Computed values

N3 Sr1 W1 (#12) was studied in r2SCAN meta-GGA, where its N rms displacement from equilibrium along a, ⟨u_a²⟩^(1/2), at 298 K equals 0.091 Å, its rms vibrational amplitude of N in the b direction at 298 K equals 0.080 Å and its u_rms of N along c at 298 K equals 0.085 Å.